First-principles data

α-quartz O2Si, (Hf_Si–N_O) defect complex, charge +1, spin 1, about C1 symmetry, nucleus: Si with 3 O at 1.59 to 1.60 Å and 1 N at 1.81 Å, 1.81 Å from the atom with the most spin | PBEsol on HSE06 geometries | site spin magnetisation (Voronoi-cell integration) 0.011 electrons
aminated monoclinic HfO2(001) covered with bridging NH2 (3.8 per nm²) and bridging OH (3.8 per nm²), band of the Mo-O stretch of O bonded to Hf and Mo (mixed with the wag of NH2 bonded to two Hf; one mode per cell) at the reacting site after the step N-H* + MoO2Cl2 → N-MoO2Cl* + HCl, 1.1 nm² cell | PBEsol (remark: not checked against measurements; the product may have lower forms) | infrared band strength per cell for out-of-plane polarisation 4.9 km/mol
Si, (S_Si–Cl_i) defect complex, in its lowest form at each charge | HSE06 (remark: it may have changed its form) | E_v-referenced +1/0 charge-state transition energy at -2% biaxial strain in the (001) plane, most favourable orientation 0.716 eV
interstitial O atom at the Σ11 (113)[1-10] symmetric tilt boundary of fluorite-structured NiSi2, one solute atom per 0.72 nm² | r²SCAN (remark: not checked against measurements; it's nearly two separate defects in one place; the fracture surfaces are metastable; the cut leaves faces that lie above the crystal's plain ones) | ΔW_sep per solute atom (Rice-Wang), solute at the most stable site of either fracture surface, negative for embrittlement -0.39 eV | change in work of separation per area, solute in the most favourable surface site on either side of the fracture -0.09 J/m²
monoclinic O2Zr (#14), (Ga_Zr–N_O) defect complex, charge +3, spin 1/2, on the O site with 3 Zr at a mean 2.09 Å, about C1 symmetry, nucleus: Zr with 7 O at 2.07 to 2.31 Å, 3.26 Å from the atom with the most spin | PBEsol on HSE06 geometries (remark: the isotropic part is numerically unsure by about 3 MHz; the isotropic part lacks core polarization) | isotropic ⁹¹Zr HFCC -19.5 MHz
β-Si3N4(0001) with 6.0 NH2 and 6.0 NH per nm², band of the bend of NH bonded to two Si (the 3rd highest in wavenumber of 3 such; one mode per cell) at the reacting site after the step N-H* + HfBr4 → N-HfBr3* + HBr, 1.5 nm² cell | rev-vdW-DF2 (remark: not checked against measurements; the product may have lower forms) | infrared band strength per cell for out-of-plane polarisation 2.6 km/mol
4H-SiC (P63mc), F on C's site next to Si on C's site, 4H polytype, charge 0, spin 1/2, on the quasi-cubic site of C and the quasi-cubic site of C, about C1 symmetry, nucleus: Si with 2 C at 1.88 to 1.91 Å and 2 Si at 2.21 to 2.45 Å, 3.21 Å from the atom with the most spin | DD-PBE0 on HSE06 geometries | site spin magnetisation (Voronoi-cell integration) 0.064 electrons
Zn(C2H5)2 adsorbed on the (110) face of molybdenum with an existing adlayer of 2.3 acac/nm², 1.75 nm² cell, acac: acetylacetonate | rev-vdW-DF2 (remark: it may split as it lands; the layer has a lower arrangement that the search missed) | q_ads (Bader) -0.37 e | Δφ on adsorption -0.03 eV | ω_max of the adsorbate (harmonic) 3003 cm^-1